Calculated properties

We ran PBEsol on CdSe (F-43m) (fully relaxed (111)[1-10] shear deformation) (remark: the same calculation in r2SCAN missed its lab check) and found that its ideal shear strength (first maximum of the true stress) is 2.15 GPa. We ran rev-vdW-DF2 on a cluster of 3 Fe atoms on a MoTe$_{2}$ monolayer (lowest-energy structure found, unreacted with the surface) (remark: the same calculation in r2SCAN+rVV10 missed its lab check; an atom lies within the surface; includes the cost of raising sunken adatoms to the surface; rests on an intact structure that is metastable against reacting with the surface) and found that its binding energy per atom relative to isolated adatoms (positive = bound) is -0.76 eV and its binding energy of one atom to the rest of the adsorbed cluster, relative to an isolated adatom (positive if bound) is -0.26 eV. When the etch step (*N)3Si(OH) + H2O(g) + H2O(g) → (*N)2Si(OH)2 + *NH + H2O(g) (H2O breaking the Si-N back bond, with a second H2O as the proton's relay) on β-Si3N4(10-10) with 4.5 NH2 and 4.5 NH per nm² (1.32 nm² cell) is calculated with r²SCAN+rVV10 (remark: this method missed its lab check on barriers), the forward barrier from the adsorbed state is 2.62 eV, the TS energy relative to isolated reactants is 1.31 eV and the E$_{a}$,rev (from adsorbed products) is 1.46 eV. We ran HSE06-D3(BJ)//r²SCAN+rVV10 on the reaction O-SiH2Me* + NH3 → O-SiHMe(NH2)* + H2 (co-reactant's ligand exchange; following O-H* + SiH3Me → O-SiH2Me* + H2; the grafted Si is bonded to one O of the surface) on α-cristobalite SiO$_{2}$(101) surface with 4.9 single silanol groups/nm² (1.63 nm² supercell) (remark: not checked against measurements) and found that its ΔE$_{ads}$ of the pre-reaction complex (negative when bound) is -0.75 eV, its reaction energy after byproduct desorption, relative to the separated reactants is -0.84 eV, its ΔE$_{rxn}$ from separated reactants to products still adsorbed on the surface is -0.92 eV and its energy of desorption of the volatile reaction product is 0.07 eV. We ran HSE06 on Si dangling bond back-bonded to two Si and one O near the HfO$_{2}$/Si(001) interface (0.4 Å into the Si from interface 1, the upper (001) face of Si against HfO2, total charge 0, reaction: Si-H + NH3 → Si-NH2 + H2) (remark: one path at one site in one model; not checked against measurements) and found that its forward reaction barrier is 1.45 eV. We ran ωB97M-V/SMD//B3LYP-D4 with 12 explicit outer waters on the aqueous [Au(C$_{2}$O$_{4}$)$_{2}$]⁻ ion (square planar, singlet, ligand bound by 4 carboxyl O; ligand, in any protonation state: oxalate) and found that its sum of IAO charges on the outer-shell water molecules is -0.17 e. When Fe on Ga's site next to P on N's site in wurtzite GaN (P63mc) (charge -1, spin 2, about Cs symmetry) is calculated with HSE06, the spin population summed over all Fe atoms is 3.54 electrons, the spin population summed over all Ga atoms is 0.10 electrons, the spin population summed over all N atoms is 0.30 electrons and the spin population summed over all P atoms is 0.06 electrons. When a free-standing (001) film of 6 cation layers cut from polar orthorhombic (Pca21) ZrO2 (polar axis c, 1×2 cell, with 2 × (OH⁻ added on the positive face and H⁺ added on the negative face), doped with 1 Ce for Zr per 53 Å² cell, dopants in the outermost cation layer at the polarization's negative face) is calculated with r²SCAN+rVV10 (remark: not checked against measurements), the mean Ce ECoN is 5.6, the average bond length around cerium is 2.269 Å, the average Bader effective charge of Ce is 2.37 e and the average change in bond vectors far from the dopants is 0.01 Å. When an N atom (in C6H18N3Sn; bonded to 2 C and Sn; accepting an H bond from N) of the adsorbed product of the step N-H* + Sn(NMe2)4 → N-Sn(NMe2)3* + HNMe2 on AlN(10-10) with one NH$_{2}$ adsorbed at each top-layer Al site and one H at each top-layer N site (adsorption density 1.08 nm⁻²) is calculated with PBEsol ΔSCF on r²SCAN+rVV10 geometries (remark: its lab check passed, but had no case like this; the product may have lower forms), the BE(N 1s) relative to E$_{vac}$ of the surface prior to adsorption (single-line experimental calibration) is 401.95 eV and the XPS chemical shift of N 1s from the substrate component is 1.01 eV. We ran HSE06 on an O vacancy near the interface of HfO2/SiO2 on Si(001) (model 2) (3.1 Å into amorphous HfO$_{2}$ from interface 3 (the second SiO$_{2}$/HfO$_{2}$ interface), site bonded to 3 Hf) (remark: one site in one model) and found that its total spin magnetisation in charge state +1 is 1 μB, its shortest distance between Hf atoms on opposite sides of the vacancy, charge state +1 is 3.54 Å and its highest Hirshfeld atomic spin density, on Hf, q = +1 is 0.37 μB. When Zn-site Cu at an a+c mixed threading dislocation (TMD) in ZnO (P6$_{3}$mc) (1/3⟨11-23⟩ dislocation on (1-100), line parallel to [0001], energetically preferred core among those found, defect–defect distance along the line 10.4 Å) is calculated with r2SCAN, the nearest-neighbor distance of Cu in bulk, q = 0 is 1.89 Å, the Löwdin atomic charge on Cu in the bulk (q = 0) is 1.22 e, the Hirshfeld μ(Cu), bulk site, charge state 0 is 0.70 μB and the defect-induced volume change upon relaxation in the bulk, charge 0 is -0.3 Å^3. We ran harmonic transition-state theory on optB88-vdW//rev-vdW-DF2 on the reaction Zr(MeCp)2(CH3)* → Zr(MeCp)2* + CH3* on Al-terminated D023-ZrAl3(110) (remark: the same calculation in rev-vdW-DF2 missed its lab check on barriers) and found that its log10 of the forward rate constant in s⁻¹ at 200 °C is 6.3, its log10 of the forward rate constant in s⁻¹ at 300 °C is 7.5, its log10 of the forward rate constant in s⁻¹ at 400 °C is 8.3 and its log10 of the backward rate constant in site⁻¹ s⁻¹ at 300 °C and unit coverages is 5.5. We ran r²SCAN+rVV10//rev-vdW-DF2 on Ir(hfac)(CO)2 adsorbed on Ir(111) precovered with 6.2 CH3 per nm² (1.61 nm² cell, hfac: hexafluoroacetylacetonate) (remark: the same calculation in rev-vdW-DF2 missed its lab check on clean surfaces) and found that its adsorption energy E$_{ads}$ (negative = bound) is -2.44 eV and its coverage-induced change in adsorption energy from the clean surface (positive if weaker) is 1.17 eV. We ran HSE06 on a Be dopant on a Si site complexed with a vanadium dopant on a Si site in 4H-SiC (4H polytype, charge 0, spin 1/2, on the hexagonal site of Si and the quasi-cubic site of Si, about C1 symmetry, nucleus: Si with 4 C at 1.86 to 1.90 Å, 1.86 Å from the atom with the most spin, the highest in isotropic coupling's size of 3 such) (remark: the isotropic part lacks core polarization) and found that its ²⁹Si isotropic hyperfine coupling constant is 27.7 MHz and its ²⁹Si anisotropic hyperfine parameter b (with A∥ = a + 2b) is -1.33 MHz. When Co-vacancy-assisted migration of Co-site Pd in hcp Co (path: the lowest for long-range travel) is calculated with PBEsol (remark: a rival form or path lies close; the same calculation in RPBE missed its lab check), the lowest principal component of the activation elastic dipole tensor, transition state minus the orientation average of the ground state (positive if the crystal expands) is -2.3 eV, the intermediate principal value of the saddle-point elastic dipole tensor relative to the orientation-averaged ground state (positive = expansive) is 3.1 eV and the maximum eigenvalue of the elastic dipole difference P$_{saddle}$ − ⟨P$_{gs}$⟩, with ⟨ ⟩ the average over orientations (positive = expansive) is 6.6 eV. When the reaction Sn-O + H2 → Sn-H + H-O of one molecule with one Sn-O bond in ZnSnO$_{3}$ glass (single typical site, bond length 2.09 Å, target Sn coordination: 6 O, leaving O coordination: 2 Sn and 1 Zn, angles to the bond at O: 98°, 108°) is calculated with r²SCAN on r²SCAN+rVV10 geometries (remark: not checked against measurements; a learned potential made the glass; the search is unsure in glasses with a metal), the encounter complex energy relative to the infinitely separated molecule and glass is 0.92 eV. When a Ga atom (bonded to 4 O; 2.51 Å from the defect) at interstitial H (charge -1; as a hydroxyl; nearest metals Ga at 2.5 Å, Ga at 2.5 Å, Ga at 2.7 Å, Ga at 2.9 Å and Ga at 3.1 Å) in Ga$_{2}$O$_{3}$ in the amorphous phase is calculated with LAK on r²SCAN geometries (remark: such values missed their lab check; a learned potential made the glass; metals trap two of the electrons), the ⁷¹Ga quadrupolar coupling constant C_Q is 20.2 MHz. When an extra Co atom in amorphous Zr2Al2O7 (charge -1, Fermi level at mid-gap, mean over cells' lowest sites) is calculated with PBEsol on r²SCAN geometries (remark: not checked against measurements; a learned potential made the glass; this method may prefer other sites), the solution energy with bulk cobalt as the reference state is 3.77 eV and the solution energy relative to a free cobalt atom is -2.06 eV. We ran r²SCAN with half a core hole on an O atom (of a hydroxyl; neighbours Zn at 1.96 Å (which has 4 O), Zn at 2.02 Å (4 O), Zn at 2.27 Å (4 O); H at 0.990 Å; 0.99 Å from the defect) at interstitial H (charge +1; as a hydroxyl; nearest metals Zn at 2.3 Å, Zn at 2.5 Å, Ga at 2.6 Å, Zn at 2.8 Å and Ga at 2.9 Å) in a-Ga-Zn-O (cation ratio Ga:Zn = 1:2) (remark: such values missed their lab check; a learned potential made the glass; includes a lasting rearrangement of the glass) and found that its O K-edge absorption onset shift relative to the same atom without the defect is 1.67 eV and its O K-edge NEXAFS centroid shift referenced to the same atom without the defect is 0.97 eV. We ran RPBE on Cr_1 on Ta(110) (remark: the same calculation in r2SCAN+rVV10 missed its lab check on barriers) and found that its E$_{a}$ for hopping along the fast-diffusion direction is 0.289 eV. We ran PBEsol ΔSCF on HSE06 geometries on a Si atom (bonded to 3 C at 1.90 to 1.96 Å and 1 Si at 2.49 Å; 1.9 Å from the defect's centre; 6.4 Å into the 4H-SiC from the interface at the C face (000-1) of 4H-SiC) at a C vacancy (charge -2; 6.4 Å into the 4H-SiC from the interface at the Si face (0001) of 4H-SiC) in a stack of SiO$_{2}$ on the polar planes of SiC (4H polytype) (remark: atoms' shifts narrowly missed their lab check; one small model of the interface; the frozen core made Si's shifts 12% too large in test molecules) and found that its ΔE$_{B}$(Si 2p) relative to the mean E$_{B}$ inside the 4H-SiC without the defect is -1.58 eV, its Si 2p initial-state shift with respect to the average binding energy in the interior of the 4H-SiC without the defect is -1.22 eV and its core-hole screening component of the silicon 2p XPS shift from the mean peak position inside the 4H-SiC without the defect is -0.36 eV. We ran G0W0@ωB97X-D3(BJ)//ωB97X-D3(BJ) on gaseous AcOtBu (name: tert-butyl acetate) (remark: not checked against measurements) and found that its binding energy of occupied level 17 counted down from the HOMO, degenerate levels counted once is 20.4 eV, its binding energy of occupied level 18 counted down from the HOMO, degenerate levels counted once is 22.7 eV, its binding energy of occupied level 19 counted down from the HOMO, degenerate levels counted once is 24.0 eV, its binding energy of occupied level 20 counted down from the HOMO, degenerate levels counted once is 25.9 eV, its binding energy of occupied level 21 counted down from the HOMO, degenerate levels counted once is 31.0 eV and its binding energy of occupied level 22 counted down from the HOMO, degenerate levels counted once is 33.5 eV. When the reaction 5/2 AlH3(N(CH3)3)(g) + 1/4 [CuCl]4(g) → CuAl2(s) + 1/2 AlHCl2(g) + 5/2 N(CH3)3(g) + 7/2 H2(g) is calculated with r²SCAN+rVV10//rev-vdW-DF2 (remark: this method missed its lab check, putting depositions too far uphill), the ZPE-uncorrected reaction energy (electronic energies only) is -1.46 eV, the Gibbs reaction energy at 200 °C, all gases at 1 bar each is -3.74 eV, the Gibbs reaction energy at 300 °C, all gases at 1 bar each is -4.17 eV and the Gibbs reaction energy at 400 °C, all gases at 1 bar each is -4.62 eV. We ran r²SCAN+rVV10 on a single Al adatom on bare RuO2(110) (unreacted with the surface) (remark: this method missed its lab check; the slab's magnetism may be an artefact) and found that its adatom binding energy E$_{b}$, free-atom reference (positive = bound) is 4.95 eV. When the reaction Al(N(CH3)2)Cl* → AlCl* + N(CH3)2* on Al/Cu-terminated η2-CuAl(001) (axes b < c < a) is calculated with rev-vdW-DF2 (remark: this method missed its lab check), the E$_{a}$ from the adsorbed reactant is 1.29 eV. When a •N≡Si2Ga dangling bond with an added H, near the interface of Si$_{3}$N$_{4}$ on polar-face Al$_{0.25}$Ga$_{0.75}$N (1.1 Å on the a-Si$_{3}$N$_{4}$ side of interface 1, Al$_{0.25}$Ga$_{0.75}$N(0001) metal face) is calculated with HSE06 (remark: one site in one model), the total spin magnetisation in charge state +1 is 1 μB and the highest Hirshfeld atomic spin density, on N, q = +1 is 0.61 μB. When Se-doped GaP (F-43m, 6.25% of P sites substituted, 1.5×10²¹ cm⁻³) (periodic dopants in the neutral charge state, lattice vectors of the r2SCAN-relaxed undoped host, spin-orbit effects omitted) is calculated with r2SCAN (remark: not checked against measurements; the sampled k-points may miss some valleys), the E$_{F}$ − E$_{C}$ (undoped host with the same number of electrons in jellium) is 0.313 eV. When a Zn atom (bonded to 5 O; 3.09 Å from the defect) at an O vacancy holding one H (charge -1; as H on metal; the missing O was bonded to 1 In, 2 Ga and 1 Zn; nearest metals Zn at 1.6 Å, Ga at 2.0 Å, Ga at 2.1 Å, In at 2.5 Å and Ga at 2.9 Å) in In-Ga-Zn oxide (amorphous, 2:3:1 metal atomic ratio) is calculated with r2SCAN (remark: such values missed their lab check; a learned potential made the glass; it may ionize in a larger cell; metals trap two of the electrons, and in HSE06 such forms are almost never as stable as charge +1), the zinc-67 quadrupolar coupling C_Q is 22.4 MHz and the asymmetry parameter of the nuclear quadrupole interaction is 0.36. When a Pt dopant on a Zr site in baddeleyite (ZrO$_{2}$) (μ$_{tot}$(q = -1) = 1 μB, μ$_{tot}$(q = -2) = 0 μB, q = -1 in a metastable atomic configuration) is calculated with DD-r²SCAN (remark: one charge is never the lowest (negative U); such barriers missed their lab check, and real ones can be far lower), the classical electron trapping barrier from configuration-coordinate potential energy curves, defect charge -1 before capture is 1.20 eV and the non-radiative electron-capture barrier by Marcus theory, starting from charge state -1 is 1.21 eV. We ran HSE06 on a substitutional Pt atom in diamond (C) (μ$_{tot}$(q = 0) = 0 μB, μ$_{tot}$(q = -1) = 1 μB, q = -1 in a metastable atomic configuration) (remark: the spin is unsure) and found that its charge-state transition level (0/-) referenced to the VBM is 3.95 eV and its charge-state transition level (0/-) under the CBM is 1.35 eV. We ran r2SCAN on an In atom (neighbours O at 2.08, 2.13, 2.16 and 2.20 Å; H at 1.99 Å; nearest metal Ga at 3.04 Å; 1.99 Å from the defect) at an O vacancy holding one H (charge +1; as H on metal; the missing O was bonded to 4 In; nearest metals In at 2.1 Å, In at 2.1 Å, In at 2.4 Å, In at 2.5 Å and Ga at 3.4 Å) in a-In-Ga-O (cation ratio In:Ga = 2:1) (remark: such values missed their lab check, which had only other elements; a learned potential made the glass) and found that its indium-115 quadrupolar coupling C_Q is -254 MHz and its asymmetry parameter of the nuclear quadrupole interaction is 0.20. We ran r²SCAN molecular dynamics on one impact of a neutral 25 eV Ar atom on Si(111) fully capped with H on top Si sites, 5.2 nm⁻² of which have been exchanged for Cl (perpendicular impact on a slab at 0 K, lateral offsets of 1.16 Å from Cl lying 2.0 Å above the uppermost host atom and 1.16 Å from Si lying 0.1 Å below it, depth positive below that atom) (remark: one trajectory, not a mean) and found that its kinetic energy of the substrate at t = 335.7 fs is 6.68 eV and its kinetic energy of the substrate at t = 376 fs is 5.93 eV.